Computed values

When ZrRh3 on Cd2SeTe(110) is calculated with r2SCAN with HSE06 band edges (remark: this method failed its lab check), the electron barrier is -0.25 eV and the hole barrier is 1.35 eV.

We ran r2SCAN+rVV10 on P-6m2 MoP(10-11) on P6/mmm YGa2(10-11) and found that its work of separation is 2.68 J/m², its shortest distance across is 2.54 Å and its contact potential is 0.51 eV.

When P-6m2 WC(10-10) on P-4m2 HgCdTe2(001) [zincblende (100)] is calculated with r2SCAN+rVV10 with HSE06 band edges (remark: this method failed a lab check: a barrier's change between two metals on one substrate), the electron barrier is 0.57 eV and the hole barrier is -0.14 eV.

When the GaAs/Al0.5625Ga0.4375P0.5625Sb0.4375 interface on GaAs(001) is calculated with HSE06 + SOC, the electron barrier from the first layer into the second is 0.159 eV, the hole barrier from the first layer into the second is -0.094 eV, the calculated first layer's gap is 1.304 eV and the calculated second layer's gap is 1.369 eV.

When amorphous Sc0.8Nb0.2O1.24N0.31 on a 4H-SiC substrate is calculated with r2SCAN with hybrid band edges (remark: a learned potential made the glass; this method failed a lab check: barrier for electrons), the electron barrier is -0.228 eV.

We ran r2SCAN+rVV10 on I-43m Ca4Al6O13(100) with a P-43n Ag3PO4(100) overlayer and found that its work of separation is 1.37 J/m², its shortest distance across is 1.79 Å and its interface dipole is 1.50 eV.

When P-3m1 Tm2O2S(0001) with a P21 Te2O5(10-1) overlayer is calculated with r2SCAN+rVV10, the work of separation is 1.07 J/m², the shortest distance across is 1.99 Å and the interface dipole is 0.99 eV.

When the Pd(111)–HfO2(110) (polar orthorhombic hafnia type) interface is calculated with r2SCAN+rVV10, the spacing is 2.08 Å.

We ran a dielectric-dependent hybrid + SOC on BaZr0.75Sn0.25O3/LaInO3 on BaZr0.75Sn0.25O3(001) and found that its hole barrier from the first layer into the second is -0.361 eV, its calculated first layer's gap is 5.434 eV and its calculated second layer's gap is 4.679 eV.

When WS2/ZnPS3 bilayer is calculated with r2SCAN+rVV10, the binding energy is 16.03 meV/Å², the spacing is 3.40 Å and the interface dipole is 0.067 eV.

When Fm-3m VN(100) on Cmc21 BaZnF4(010) is calculated with r2SCAN+rVV10 (remark: this method failed a lab check: work of separation), the work of separation is 0.69 J/m².

When Pa-3 PdAs2(100) with a Pm-3m ScRh3(100) overlayer is calculated with r2SCAN+rVV10, the work of separation is 3.24 J/m², the shortest distance across is 2.37 Å and the contact potential is -0.10 eV.